Calculated properties

We ran HSE on an N vacancy near the interface of a SiO2 layer on the polar faces of GaN (interface 2: N-polar GaN(000-1) against SiO2, site 5.9 Å into GaN with 4 Ga neighbours) (remark: one site in one model; a metastable level; not converged with the cell's size; an unsure charge correction; this method missed its lab check; includes rebonding) and found that its vertical charge transition level above the GaN VBM (charge +3 → +2) is 1.75 eV, its Franck-Condon relaxation energy in charge state +2 after the vertical transition from +3 is 1.03 eV, its vertical charge transition level above the GaN VBM (charge +2 → +3) is -0.33 eV, its Franck-Condon relaxation energy in charge state +3 after the vertical transition from +2 is 1.05 eV and its mass-weighted atomic displacement on charge capture or emission, ΔQ (+3/+2) is 8.0 amu^½ Å. We ran HSE on a Ga vacancy near the interface of Al2O3 on GaN(0001) (interface 1: Ga-polar GaN(0001) against Al2O3, site 6.1 Å into GaN with 4 N neighbours) (remark: one site in one model; not converged with the cell's size; this method missed its lab check; includes rebonding) and found that its vertical charge transition level above the GaN VBM (charge -2 → -3) is 2.92 eV, its Franck-Condon relaxation energy in charge state -3 after the vertical transition from -2 is 0.89 eV, its vertical charge transition level above the GaN VBM (charge -3 → -2) is 1.47 eV, its Franck-Condon relaxation energy in charge state -2 after the vertical transition from -3 is 0.57 eV and its mass-weighted atomic displacement on charge capture or emission, ΔQ (-2/-3) is 6.3 amu^½ Å. When an N vacancy near the interface of Al0.25Ga0.75N strained in-plane to the GaN(0001) lattice (1.6 Å into the Al0.25Ga0.75N from interface 2, the N face, (000-1), of GaN against Al0.25Ga0.75N, at a site bonded to 1 Al + 3 Ga) is calculated with HSE (remark: one site in one model; this method missed its lab check), the vertical charge transition level above the GaN VBM (charge 0 → +1) is 2.28 eV, the Franck-Condon relaxation energy in charge state +1 after the vertical transition from 0 is 0.84 eV and the mass-weighted atomic displacement on charge capture or emission, ΔQ (+1/0) is 3.0 amu^½ Å.